Calculated properties

Q: What does r2SCAN ΔSCF on r2SCAN+rVV10 geometries give for a surface Cu atom (bonded to 9 Cu, and to N of the adsorbate; 0.1 Å above the adsorbate-free surface's top heavy atom) beside intact adsorbed SiH2(NMe2)2 on bare Cu(111) surface (adsorbed at an areal density of 1.14/nm²) (remark: its lab check passed, but had no case like this)?
A: The binding energy of the Cu 2p3/2 photoemission line (zero at the Fermi level, calibrated using one measured line) is 932.58 eV, the Cu 2p3/2 chemical shift referenced to the substrate's own Cu 2p3/2 line is -0.22 eV, the Cu 2p3/2 CLS in the initial-state approximation, relative to the substrate peak is -0.24 eV and the Cu 2p3/2 core-level shift from the substrate line (final-state part only) is 0.02 eV.